Calculated properties

Cu(NH3)Cl (I213) by r2SCAN+rVV10 -> net moment 0.0 μB/atom
Zr-Zn compound Zr2Zn (I4/mmm) by PBEsol -> net moment 0.0 μB/atom
K2Cd3SnP4 (potassium cadmium tin phosphide) (Cm) by HSEsol -> net moment 0.0 μB/atom
Ti4NiBi2 (I4/mcm) by r2SCAN -> net moment 0.0 μB/atom
ZnAlAsS (R3m) by r2SCANh -> net moment 0.0 μB/atom
BaCrF7 (barium chromium fluoride) (P21/c) by r2SCAN (remark: the magnetic order is undecided) -> net moment 0.0 μB/atom
Pr-Pd-Sn compound PrPd2Sn4 (Pnma) by r2SCAN+rVV10 (remark: 4f moments left out) -> net moment 0.0 μB/atom
α-gallia by HSE06 -> net moment 0.0 μB/atom